Relaxed structures from a DFT study of Ti(N(CH3)2)2Cl2 adsorbed on Al-terminated γ-TiAl(110) precovered with 7.3 Cl per nm²

They can include metastable forms and reference structures, such as a clean host or a free molecule. Learned potentials proposed many of the starting structures, and made any amorphous part.

A slab (Al48Cl10Ti36), relaxed in rev-vdW-DF2 with the first 48 atoms held:
94
Lattice="12.1905 0 0 -4.0635 11.2331 0 0 0 25" pbc="T T F"
Al 0 1.404 6
Al 4.064 1.404 6
Al 8.127 1.404 6
Al 0 4.212 6
Al 4.064 4.212 6
Al 8.127 4.212 6
Al 0 7.021 6
Al 4.064 7.021 6
Al 8.127 7.021 6
Al 0 9.829 6
Al 4.064 9.829 6
Al 8.127 9.829 6
Ti 2.032 0 7.404
Ti 6.095 0 7.404
Ti 10.159 0 7.404
Ti 2.032 2.808 7.404
Ti 6.095 2.808 7.404
Ti 10.159 2.808 7.404
Ti -2.032 5.617 7.404
Ti 2.032 5.617 7.404
Ti 6.095 5.617 7.404
Ti -2.032 8.425 7.404
Ti 2.032 8.425 7.404
Ti 6.095 8.425 7.404
Al 0 1.404 8.808
Al 4.064 1.404 8.808
Al 8.127 1.404 8.808
Al 0 4.212 8.808
Al 4.064 4.212 8.808
Al 8.127 4.212 8.808
Al 0 7.021 8.808
Al 4.064 7.021 8.808
Al 8.127 7.021 8.808
Al 0 9.829 8.808
Al 4.064 9.829 8.808
Al 8.127 9.829 8.808
Ti 2.032 0 10.212
Ti 6.095 0 10.212
Ti 10.159 0 10.212
Ti 2.032 2.808 10.212
Ti 6.095 2.808 10.212
Ti 10.159 2.808 10.212
Ti -2.032 5.617 10.212
Ti 2.032 5.617 10.212
Ti 6.095 5.617 10.212
Ti -2.032 8.425 10.212
Ti 2.032 8.425 10.212
Ti 6.095 8.425 10.212
Al 4.056 1.374 11.628
Al 8.129 1.418 11.582
Al 0.001 4.214 11.635
Al 4.072 4.2 11.596
Al 8.114 4.245 11.589
Al 4.069 7.007 11.598
Al 0.002 9.811 11.637
Al 4.068 9.838 11.585
Al 8.123 9.844 11.632
Al 0.005 1.422 11.677
Al -0.001 7.011 11.698
Al 8.124 7.043 11.656
Ti 6.091 2.803 12.933
Ti 10.087 2.897 12.949
Ti 6.161 0.01 12.977
Ti 10.093 0.05 12.987
Ti 2.107 2.818 12.997
Ti 2.116 5.576 13.048
Ti 6.073 5.622 12.998
Ti 2.078 8.419 12.967
Ti 6.082 8.446 12.967
Ti -2.017 11.138 13.049
Ti 10.086 5.652 13.082
Ti -2.067 8.454 13.123
Al 8.096 1.408 14.445
Al 4.161 4.247 14.434
Al 7.992 4.23 14.403
Al 0.067 4.3 14.36
Al 0.204 9.748 14.426
Al 7.931 9.815 14.435
Al 4.068 9.862 14.412
Al 4.098 7.011 14.457
Al 4.699 1.379 14.921
Al 7.376 7.019 14.91
Cl 2.147 1.38 14.979
Al 0.906 7.007 14.97
Al 11.174 1.196 15.089
Cl -2.06 7.021 15.095
Cl -0.412 3.048 16.341
Cl 4.112 8.492 16.34
Cl 8.094 2.737 16.376
Cl 4.473 3.131 16.493
Cl 0.471 10.905 16.514
Cl 7.707 10.879 16.663
Cl 0.715 6.924 17.1
Cl 7.39 6.86 17.052

A slab (Al48Cl10Ti36), relaxed in rev-vdW-DF2 with the first 48 atoms held:
94
Lattice="12.1905 0 0 -4.0635 11.2331 0 0 0 25" pbc="T T F"
Al 0 1.404 6
Al 4.064 1.404 6
Al 8.127 1.404 6
Al 0 4.212 6
Al 4.064 4.212 6
Al 8.127 4.212 6
Al 0 7.021 6
Al 4.064 7.021 6
Al 8.127 7.021 6
Al 0 9.829 6
Al 4.064 9.829 6
Al 8.127 9.829 6
Ti 2.032 0 7.404
Ti 6.095 0 7.404
Ti 10.159 0 7.404
Ti 2.032 2.808 7.404
Ti 6.095 2.808 7.404
Ti 10.159 2.808 7.404
Ti -2.032 5.617 7.404
Ti 2.032 5.617 7.404
Ti 6.095 5.617 7.404
Ti -2.032 8.425 7.404
Ti 2.032 8.425 7.404
Ti 6.095 8.425 7.404
Al 0 1.404 8.808
Al 4.064 1.404 8.808
Al 8.127 1.404 8.808
Al 0 4.212 8.808
Al 4.064 4.212 8.808
Al 8.127 4.212 8.808
Al 0 7.021 8.808
Al 4.064 7.021 8.808
Al 8.127 7.021 8.808
Al 0 9.829 8.808
Al 4.064 9.829 8.808
Al 8.127 9.829 8.808
Ti 2.032 0 10.212
Ti 6.095 0 10.212
Ti 10.159 0 10.212
Ti 2.032 2.808 10.212
Ti 6.095 2.808 10.212
Ti 10.159 2.808 10.212
Ti -2.032 5.617 10.212
Ti 2.032 5.617 10.212
Ti 6.095 5.617 10.212
Ti -2.032 8.425 10.212
Ti 2.032 8.425 10.212
Ti 6.095 8.425 10.212
Al 8.115 1.401 11.575
Al 8.112 4.22 11.595
Al -0.004 7.023 11.64
Al 4.084 6.995 11.597
Al 8.117 7.042 11.585
Al 4.061 9.803 11.574
Al 8.14 9.855 11.647
Al -0.001 1.435 11.694
Al 4.049 1.381 11.691
Al 0 4.22 11.704
Al 4.073 4.176 11.669
Al -0.006 9.833 11.673
Ti 6.164 2.757 13.037
Ti 10.04 2.856 13.023
Ti 2.098 5.624 12.992
Ti 6.134 5.611 12.989
Ti 10.074 5.666 13.034
Ti -2.075 8.406 13.012
Ti 2.114 8.38 13.004
Ti 6.097 8.433 12.953
Ti 2.114 11.182 12.966
Ti 6.057 11.23 12.955
Ti 1.997 0.025 13.073
Ti 2.055 2.797 13.108
Al 4.207 7.034 14.316
Al 8.03 7.067 14.299
Al 8.172 1.381 14.419
Al -0.036 6.852 14.374
Al 4.107 9.793 14.427
Al 11.62 1.44 14.525
Al 8.059 4.24 14.577
Al 4.663 4.294 14.738
Al 7.243 9.826 14.906
Al 0.761 9.555 14.991
Cl -1.72 9.695 15.015
Al -1.156 4.22 15.096
Cl 2.247 4.376 15.062
Cl 1.667 1.405 15.19
Al 5.322 1.667 15.218
Cl 8.284 0.004 16.386
Cl 0.449 7.813 16.527
Cl 0.692 11.215 16.673
Cl 8.205 4.334 16.764
Cl 4.798 3.272 16.866
Cl 7.666 9.795 17.009
Cl -0.393 4.082 17.093

A slab (Al48Cl10Ti36), relaxed in rev-vdW-DF2 with the first 48 atoms held:
94
Lattice="12.1905 0 0 -4.0635 11.2331 0 0 0 25" pbc="T T F"
Al 0 1.404 6
Al 4.064 1.404 6
Al 8.127 1.404 6
Al 0 4.212 6
Al 4.064 4.212 6
Al 8.127 4.212 6
Al 0 7.021 6
Al 4.064 7.021 6
Al 8.127 7.021 6
Al 0 9.829 6
Al 4.064 9.829 6
Al 8.127 9.829 6
Ti 2.032 0 7.404
Ti 6.095 0 7.404
Ti 10.159 0 7.404
Ti 2.032 2.808 7.404
Ti 6.095 2.808 7.404
Ti 10.159 2.808 7.404
Ti -2.032 5.617 7.404
Ti 2.032 5.617 7.404
Ti 6.095 5.617 7.404
Ti -2.032 8.425 7.404
Ti 2.032 8.425 7.404
Ti 6.095 8.425 7.404
Al 0 1.404 8.808
Al 4.064 1.404 8.808
Al 8.127 1.404 8.808
Al 0 4.212 8.808
Al 4.064 4.212 8.808
Al 8.127 4.212 8.808
Al 0 7.021 8.808
Al 4.064 7.021 8.808
Al 8.127 7.021 8.808
Al 0 9.829 8.808
Al 4.064 9.829 8.808
Al 8.127 9.829 8.808
Ti 2.032 0 10.212
Ti 6.095 0 10.212
Ti 10.159 0 10.212
Ti 2.032 2.808 10.212
Ti 6.095 2.808 10.212
Ti 10.159 2.808 10.212
Ti -2.032 5.617 10.212
Ti 2.032 5.617 10.212
Ti 6.095 5.617 10.212
Ti -2.032 8.425 10.212
Ti 2.032 8.425 10.212
Ti 6.095 8.425 10.212
Al 8.113 1.41 11.581
Al 8.126 4.222 11.589
Al 0.002 7.012 11.616
Al 4.086 7.008 11.583
Al 8.115 7.049 11.594
Al 4.066 9.813 11.585
Al 0.019 1.414 11.71
Al 4.065 1.399 11.691
Al -0.005 4.202 11.702
Al 4.062 4.179 11.65
Al -0.002 9.816 11.665
Al 8.133 9.879 11.673
Ti 6.083 5.626 12.923
Ti -2.088 8.407 12.949
Ti 10.032 0.054 12.983
Ti 6.147 2.812 13.044
Ti 10.046 2.786 13.047
Ti 2.106 5.62 13.002
Ti 10.134 5.649 12.998
Ti 2.106 8.342 12.954
Ti 6.118 8.464 13.026
Ti 2.084 11.179 12.997
Ti 2.084 0.01 13.082
Ti 2.037 2.816 13.086
Al -0.085 6.978 14.327
Al 4.178 6.999 14.312
Al 4.082 9.775 14.319
Al 8.092 4.224 14.404
Al 7.992 7.016 14.379
Al 7.97 1.379 14.462
Al 7.657 9.798 14.648
Al -0.616 4.251 14.73
Al 4.765 1.42 14.779
Al 5.042 4.247 14.97
Cl -2.142 9.666 15.049
Cl 2.381 1.422 15.13
Cl 1.793 4.386 15.081
Al 1.237 9.958 15.15
Al 10.501 1.696 15.508
Cl 8.196 5.643 16.345
Cl 0.502 8.143 16.393
Cl 7.516 11.141 16.586
Cl 8.537 1.459 16.785
Cl 5.011 0.26 16.888
Cl -0.762 3.33 16.916
Cl 4.633 4.301 17.083

A slab (Al48Cl10Ti36), relaxed in rev-vdW-DF2 with the first 48 atoms held:
94
Lattice="12.1905 0 0 -4.0635 11.2331 0 0 0 25" pbc="T T F"
Al 0 1.404 6
Al 4.064 1.404 6
Al 8.127 1.404 6
Al 0 4.212 6
Al 4.064 4.212 6
Al 8.127 4.212 6
Al 0 7.021 6
Al 4.064 7.021 6
Al 8.127 7.021 6
Al 0 9.829 6
Al 4.064 9.829 6
Al 8.127 9.829 6
Ti 2.032 0 7.404
Ti 6.095 0 7.404
Ti 10.159 0 7.404
Ti 2.032 2.808 7.404
Ti 6.095 2.808 7.404
Ti 10.159 2.808 7.404
Ti -2.032 5.617 7.404
Ti 2.032 5.617 7.404
Ti 6.095 5.617 7.404
Ti -2.032 8.425 7.404
Ti 2.032 8.425 7.404
Ti 6.095 8.425 7.404
Al 0 1.404 8.808
Al 4.064 1.404 8.808
Al 8.127 1.404 8.808
Al 0 4.212 8.808
Al 4.064 4.212 8.808
Al 8.127 4.212 8.808
Al 0 7.021 8.808
Al 4.064 7.021 8.808
Al 8.127 7.021 8.808
Al 0 9.829 8.808
Al 4.064 9.829 8.808
Al 8.127 9.829 8.808
Ti 2.032 0 10.212
Ti 6.095 0 10.212
Ti 10.159 0 10.212
Ti 2.032 2.808 10.212
Ti 6.095 2.808 10.212
Ti 10.159 2.808 10.212
Ti -2.032 5.617 10.212
Ti 2.032 5.617 10.212
Ti 6.095 5.617 10.212
Ti -2.032 8.425 10.212
Ti 2.032 8.425 10.212
Ti 6.095 8.425 10.212
Al 8.121 1.405 11.578
Al 8.12 4.229 11.59
Al -0.001 7.02 11.631
Al 4.093 6.982 11.576
Al 8.11 7.035 11.593
Al 4.068 9.808 11.57
Al 0.008 1.431 11.702
Al 4.059 1.386 11.71
Al -0.006 4.228 11.705
Al 4.069 4.168 11.663
Al -0.006 9.818 11.696
Al 8.133 9.862 11.653
Ti 10.072 0.005 12.938
Ti 2.137 8.331 12.924
Ti 6.137 2.789 12.999
Ti 10.091 2.851 13.003
Ti 2.133 5.602 13.034
Ti 6.109 5.599 12.983
Ti 10.059 5.669 13.049
Ti -2.113 8.412 12.98
Ti 6.114 8.415 12.954
Ti 2.135 11.168 13.014
Ti 2.024 0.027 13.107
Ti 2.019 2.824 13.106
Al -0.074 6.94 14.322
Al 7.98 7.019 14.343
Al 8.134 1.384 14.437
Al 4.191 6.991 14.396
Al 4.144 9.803 14.415
Al 8.103 4.226 14.463
Al 7.596 9.858 14.627
Al 4.829 1.405 14.804
Al 11.264 1.424 14.827
Al 5.015 4.229 14.975
Al -0.945 4.262 15.026
Cl 1.787 4.387 15.062
Cl -2.208 9.687 15.07
Al 1.262 9.937 15.149
Cl 2.45 1.43 15.15
Cl 0.46 8.131 16.34
Cl 8.065 2.713 16.402
Cl 4.218 8.5 16.381
Cl 11.628 0.166 16.684
Cl 5.077 0.223 16.896
Cl 4.639 4.363 17.084
Cl -0.9 4.459 17.168

A slab (Al48C4Cl12H12N2Ti37), relaxed in rev-vdW-DF2 with the first 48 atoms held:
115
Lattice="12.1905 0 0 -4.0635 11.2331 0 0 0 30" pbc="T T F"
Al 0 1.404 6
Al 4.064 1.404 6
Al 8.127 1.404 6
Al 0 4.212 6
Al 4.064 4.212 6
Al 8.127 4.212 6
Al 0 7.021 6
Al 4.064 7.021 6
Al 8.127 7.021 6
Al 0 9.829 6
Al 4.064 9.829 6
Al 8.127 9.829 6
Ti 2.032 0 7.404
Ti 6.095 0 7.404
Ti 10.159 0 7.404
Ti 2.032 2.808 7.404
Ti 6.095 2.808 7.404
Ti 10.159 2.808 7.404
Ti -2.032 5.617 7.404
Ti 2.032 5.617 7.404
Ti 6.095 5.617 7.404
Ti -2.032 8.425 7.404
Ti 2.032 8.425 7.404
Ti 6.095 8.425 7.404
Al 0 1.404 8.808
Al 4.064 1.404 8.808
Al 8.127 1.404 8.808
Al 0 4.212 8.808
Al 4.064 4.212 8.808
Al 8.127 4.212 8.808
Al 0 7.021 8.808
Al 4.064 7.021 8.808
Al 8.127 7.021 8.808
Al 0 9.829 8.808
Al 4.064 9.829 8.808
Al 8.127 9.829 8.808
Ti 2.032 0 10.212
Ti 6.095 0 10.212
Ti 10.159 0 10.212
Ti 2.032 2.808 10.212
Ti 6.095 2.808 10.212
Ti 10.159 2.808 10.212
Ti -2.032 5.617 10.212
Ti 2.032 5.617 10.212
Ti 6.095 5.617 10.212
Ti -2.032 8.425 10.212
Ti 2.032 8.425 10.212
Ti 6.095 8.425 10.212
Al 8.13 1.399 11.583
Al 8.123 4.22 11.585
Al -0.005 7.028 11.624
Al 4.09 6.974 11.576
Al 8.112 7.031 11.575
Al 4.077 9.815 11.576
Al 8.129 9.877 11.645
Al 0.01 1.432 11.704
Al 4.061 1.386 11.71
Al -0.009 4.23 11.704
Al 4.067 4.17 11.671
Al -0.008 9.814 11.705
Ti 2.145 8.33 12.922
Ti 6.114 8.391 12.926
Ti 10.085 0.035 13.004
Ti 6.145 2.785 12.995
Ti 10.102 2.841 13.023
Ti 2.115 5.599 13.049
Ti 6.129 5.597 12.981
Ti 10.035 5.681 13.023
Ti -2.153 8.425 13.006
Ti 2.136 11.171 13.014
Ti 2.034 0.023 13.114
Ti 2.009 2.824 13.103
Al -0.101 6.973 14.296
Al 8.108 4.216 14.44
Al 4.208 6.978 14.395
Al 7.968 6.994 14.427
Al 4.148 9.797 14.412
Al 7.686 9.855 14.435
Al 8.121 1.393 14.454
Al 4.836 1.41 14.794
Al 11.194 1.407 14.98
Al 5.036 4.228 14.966
Al -0.919 4.293 14.98
Cl 2.474 1.432 15.143
Cl 1.73 4.374 15.077
Cl -2.254 9.691 15.139
Al 1.279 9.962 15.143
Cl 0.465 8.156 16.325
Cl 8.074 2.743 16.436
Cl 4.228 8.495 16.377
Cl 5.091 0.233 16.92
Cl 7.803 7.242 16.877
Cl 11.716 1.001 17.044
Cl 4.575 4.341 17.074
Cl -0.969 4.812 17.094
H -1.294 9.605 18.285
H -3.041 9.609 18.642
H 7.035 3.819 18.965
C -2.054 9.318 19.034
Ti 8.572 7.003 19.098
H 0.099 7.69 19.064
H 6.406 5.457 19.25
H 9.442 3.36 19.302
N -1.989 7.883 19.299
C 7.118 4.703 19.62
N 8.488 5.215 19.605
C -0.697 7.438 19.786
H -0.682 6.351 19.934
C 9.472 4.221 19.993
H 10.487 4.632 19.968
H -1.877 9.896 19.959
Cl 7.067 8.146 20.301
H 6.817 4.427 20.646
H -0.459 7.927 20.748
H 9.262 3.858 21.016

A slab (Al48C4Cl12H12N2Ti37), relaxed in rev-vdW-DF2 with the first 48 atoms held:
115
Lattice="12.1905 0 0 -4.0635 11.2331 0 0 0 30" pbc="T T F"
Al 0 1.404 6
Al 4.064 1.404 6
Al 8.127 1.404 6
Al 0 4.212 6
Al 4.064 4.212 6
Al 8.127 4.212 6
Al 0 7.021 6
Al 4.064 7.021 6
Al 8.127 7.021 6
Al 0 9.829 6
Al 4.064 9.829 6
Al 8.127 9.829 6
Ti 2.032 0 7.404
Ti 6.095 0 7.404
Ti 10.159 0 7.404
Ti 2.032 2.808 7.404
Ti 6.095 2.808 7.404
Ti 10.159 2.808 7.404
Ti -2.032 5.617 7.404
Ti 2.032 5.617 7.404
Ti 6.095 5.617 7.404
Ti -2.032 8.425 7.404
Ti 2.032 8.425 7.404
Ti 6.095 8.425 7.404
Al 0 1.404 8.808
Al 4.064 1.404 8.808
Al 8.127 1.404 8.808
Al 0 4.212 8.808
Al 4.064 4.212 8.808
Al 8.127 4.212 8.808
Al 0 7.021 8.808
Al 4.064 7.021 8.808
Al 8.127 7.021 8.808
Al 0 9.829 8.808
Al 4.064 9.829 8.808
Al 8.127 9.829 8.808
Ti 2.032 0 10.212
Ti 6.095 0 10.212
Ti 10.159 0 10.212
Ti 2.032 2.808 10.212
Ti 6.095 2.808 10.212
Ti 10.159 2.808 10.212
Ti -2.032 5.617 10.212
Ti 2.032 5.617 10.212
Ti 6.095 5.617 10.212
Ti -2.032 8.425 10.212
Ti 2.032 8.425 10.212
Ti 6.095 8.425 10.212
Al 8.103 1.419 11.584
Al 4.078 4.171 11.644
Al 8.112 4.214 11.598
Al -0.002 6.998 11.639
Al 4.098 6.992 11.568
Al 8.107 7.043 11.585
Al 4.061 9.812 11.566
Al 0.018 1.434 11.726
Al 4.066 1.386 11.698
Al -0.01 4.213 11.736
Al -0.002 9.799 11.685
Al 8.138 9.89 11.661
Ti 10.02 0.05 12.944
Ti 2.136 8.303 12.923
Ti 6.12 2.797 13.044
Ti 2.189 5.586 13.047
Ti 6.099 5.628 12.962
Ti 10.027 5.649 13.038
Ti -2.118 8.393 12.977
Ti 6.126 8.456 12.953
Ti 2.106 11.159 13.011
Ti 2.075 0.012 13.088
Ti 2.061 2.826 13.1
Ti 10.055 2.807 13.104
Al 8.047 4.243 14.334
Al -0.087 6.855 14.313
Al 4.218 7.015 14.389
Al 7.947 7.039 14.415
Al 4.11 9.794 14.386
Al 7.978 1.377 14.468
Al 7.621 9.885 14.579
Al 4.766 1.402 14.785
Al 5.03 4.252 14.992
Cl 2.391 1.417 15.141
Cl 1.794 4.387 15.066
Cl -2.144 9.655 15.055
Al 1.231 9.943 15.124
Al -1.198 4.289 15.15
Al 10.586 1.459 15.305
Cl 0.523 8.077 16.307
Cl 4.23 8.537 16.396
Cl 7.646 11.182 16.657
Cl 8.681 1.458 16.76
Cl 5.007 0.191 16.912
Cl 8.014 7.051 16.917
Cl 4.774 4.393 17.133
Cl -1.049 4.578 17.29
H -1.344 9.55 18.182
H -1.733 7.847 18.526
H 4.648 9.696 18.896
C -1.744 8.865 18.951
Ti 7.89 7.864 19.117
H 6.256 10.41 19.112
H 1.248 0.122 19.171
H 4.328 7.306 19.151
N -3.094 9.268 19.335
N 6.134 8.336 19.522
C 5.556 9.672 19.523
H 5.646 6.293 19.797
H -1.066 8.872 19.824
C 5.177 7.285 19.856
C -3.153 10.6 19.905
H 8.018 10.852 20.22
Cl 8.549 6.181 20.429
H 5.277 9.975 20.549
H -2.493 10.666 20.788
H 4.792 7.424 20.882

A slab (Al48C4Cl12H12N2Ti37), relaxed in rev-vdW-DF2 with the first 48 atoms held:
115
Lattice="12.1905 0 0 -4.0635 11.2331 0 0 0 30" pbc="T T F"
Al 0 1.404 6
Al 4.064 1.404 6
Al 8.127 1.404 6
Al 0 4.212 6
Al 4.064 4.212 6
Al 8.127 4.212 6
Al 0 7.021 6
Al 4.064 7.021 6
Al 8.127 7.021 6
Al 0 9.829 6
Al 4.064 9.829 6
Al 8.127 9.829 6
Ti 2.032 0 7.404
Ti 6.095 0 7.404
Ti 10.159 0 7.404
Ti 2.032 2.808 7.404
Ti 6.095 2.808 7.404
Ti 10.159 2.808 7.404
Ti -2.032 5.617 7.404
Ti 2.032 5.617 7.404
Ti 6.095 5.617 7.404
Ti -2.032 8.425 7.404
Ti 2.032 8.425 7.404
Ti 6.095 8.425 7.404
Al 0 1.404 8.808
Al 4.064 1.404 8.808
Al 8.127 1.404 8.808
Al 0 4.212 8.808
Al 4.064 4.212 8.808
Al 8.127 4.212 8.808
Al 0 7.021 8.808
Al 4.064 7.021 8.808
Al 8.127 7.021 8.808
Al 0 9.829 8.808
Al 4.064 9.829 8.808
Al 8.127 9.829 8.808
Ti 2.032 0 10.212
Ti 6.095 0 10.212
Ti 10.159 0 10.212
Ti 2.032 2.808 10.212
Ti 6.095 2.808 10.212
Ti 10.159 2.808 10.212
Ti -2.032 5.617 10.212
Ti 2.032 5.617 10.212
Ti 6.095 5.617 10.212
Ti -2.032 8.425 10.212
Ti 2.032 8.425 10.212
Ti 6.095 8.425 10.212
Al 8.134 1.403 11.623
Al -0.031 4.168 11.635
Al 8.131 4.212 11.6
Al 4.081 6.945 11.608
Al -0.011 7.039 11.569
Al 8.123 7.063 11.626
Al 4.057 9.831 11.576
Al 0.024 9.861 11.63
Al 8.111 9.858 11.637
Al -0.009 1.364 11.729
Al 4.088 1.442 11.678
Al 4.076 4.186 11.695
Ti -2.038 5.642 12.944
Ti 1.957 5.552 12.896
Ti 2.078 8.392 12.885
Ti 6.139 0.026 12.998
Ti 1.976 2.803 13.047
Ti 10.12 2.798 13.048
Ti 6.175 5.599 13.021
Ti 5.967 8.407 13.008
Ti -2.009 8.537 13.001
Ti 2.175 0.026 13.104
Ti 6.215 2.839 13.146
Ti 5.961 11.154 13.14
Al -0.016 6.984 14.274
Al 7.994 9.837 14.258
Al 3.679 6.977 14.407
Al 8.564 7.062 14.389
Al 3.934 9.754 14.399
Al 8.173 1.391 14.548
Al 8.308 4.249 14.452
Al 11.419 1.474 14.938
Al -0.835 4.303 14.902
Cl 1.667 4.353 15.001
Al 0.984 9.638 15.012
Al 5.046 1.394 15.136
Cl 2.569 1.5 15.059
Cl 6.401 7.121 15.075
Cl -1.403 9.712 15.087
Al 5.623 4.177 15.509
Ti 6.058 10.607 16.309
Cl 4.078 5.85 16.409
Cl 0.695 7.723 16.402
H 8.616 8.257 16.707
Cl 3.989 9.249 16.683
H -3.02 10.919 16.655
N 11.554 1.005 16.831
Cl 8.367 1.14 16.847
Cl 7.577 4.582 16.756
Cl 1.004 10.982 16.876
Cl -1.075 5.029 16.952
Cl 4.767 2.82 17.131
C 0.637 0.443 17.332
N 6.999 9.398 17.421
H 1.385 1.243 17.461
H 10.283 2.579 17.555
C 8.019 8.395 17.623
C 11.133 1.975 17.872
H 7.579 7.42 17.905
H -0.223 2.653 18.105
H -3.582 11.207 18.317
H 8.717 8.694 18.429
H 5.623 10.583 18.559
C 6.34 9.74 18.68
H 10.862 1.439 18.799
H 5.745 8.894 19.069
H 7.072 10.059 19.445

A slab (Al48C4Cl12H12N2Ti37), relaxed in rev-vdW-DF2 with the first 48 atoms held:
115
Lattice="12.1905 0 0 -4.0635 11.2331 0 0 0 30" pbc="T T F"
Al 0 1.404 6
Al 4.064 1.404 6
Al 8.127 1.404 6
Al 0 4.212 6
Al 4.064 4.212 6
Al 8.127 4.212 6
Al 0 7.021 6
Al 4.064 7.021 6
Al 8.127 7.021 6
Al 0 9.829 6
Al 4.064 9.829 6
Al 8.127 9.829 6
Ti 2.032 0 7.404
Ti 6.095 0 7.404
Ti 10.159 0 7.404
Ti 2.032 2.808 7.404
Ti 6.095 2.808 7.404
Ti 10.159 2.808 7.404
Ti -2.032 5.617 7.404
Ti 2.032 5.617 7.404
Ti 6.095 5.617 7.404
Ti -2.032 8.425 7.404
Ti 2.032 8.425 7.404
Ti 6.095 8.425 7.404
Al 0 1.404 8.808
Al 4.064 1.404 8.808
Al 8.127 1.404 8.808
Al 0 4.212 8.808
Al 4.064 4.212 8.808
Al 8.127 4.212 8.808
Al 0 7.021 8.808
Al 4.064 7.021 8.808
Al 8.127 7.021 8.808
Al 0 9.829 8.808
Al 4.064 9.829 8.808
Al 8.127 9.829 8.808
Ti 2.032 0 10.212
Ti 6.095 0 10.212
Ti 10.159 0 10.212
Ti 2.032 2.808 10.212
Ti 6.095 2.808 10.212
Ti 10.159 2.808 10.212
Ti -2.032 5.617 10.212
Ti 2.032 5.617 10.212
Ti 6.095 5.617 10.212
Ti -2.032 8.425 10.212
Ti 2.032 8.425 10.212
Ti 6.095 8.425 10.212
Al 8.126 1.401 11.588
Al 8.121 4.216 11.582
Al -0.006 7.023 11.634
Al 4.091 6.971 11.573
Al 8.116 7.043 11.579
Al 4.073 9.814 11.569
Al 8.127 9.889 11.646
Al 0.004 1.437 11.717
Al 4.069 1.391 11.713
Al -0.015 4.229 11.716
Al 4.075 4.168 11.675
Al -0.007 9.814 11.7
Ti 2.148 8.319 12.919
Ti 6.109 8.403 12.914
Ti 10.071 0.036 13.01
Ti 6.173 2.777 13.034
Ti 6.132 5.607 12.97
Ti 10.041 5.69 13.005
Ti -2.147 8.444 13.001
Ti 2.135 11.159 13.012
Ti 2.044 0.027 13.105
Ti 2.017 2.835 13.107
Ti 10.063 2.837 13.065
Ti 2.122 5.593 13.053
Al 8.1 4.243 14.326
Al -0.119 6.946 14.322
Al 4.23 6.975 14.39
Al 4.137 9.783 14.399
Al 8.104 1.385 14.476
Al 7.666 9.862 14.451
Al 7.849 7.004 14.582
Al 4.855 1.401 14.815
Al 11.189 1.411 14.984
Al 5.123 4.232 15.011
Al -1.053 4.299 15.039
Cl 2.493 1.433 15.127
Cl 1.788 4.384 15.078
Cl -2.272 9.697 15.117
Al 1.233 9.895 15.116
Cl 0.424 8.109 16.344
Cl 4.191 8.495 16.382
Cl 7.969 7.321 16.748
Cl 5.009 0.146 16.895
Cl 8.118 1.96 16.882
Cl -0.337 1.013 17.01
Cl 4.79 4.368 17.132
Cl -0.991 4.672 17.165
H 5.434 9.788 18.53
H 10.023 0.221 18.838
H 9.122 4.642 19.103
Ti 7.623 1.524 19.164
H 7.423 4.116 19.156
H 3.145 9.091 19.22
C 5.391 10.613 19.262
N 4.007 10.991 19.528
C 8.381 4.09 19.706
Cl 5.568 1.943 19.918
N 8.826 2.715 19.932
H 10.905 3.062 19.924
C 3.164 9.894 19.978
H 2.139 10.245 20.151
H 5.893 10.284 20.191
C 10.125 2.615 20.566
H 8.223 4.612 20.666
H 10.384 1.567 20.758
H 3.558 9.467 20.917
H 10.123 3.154 21.53
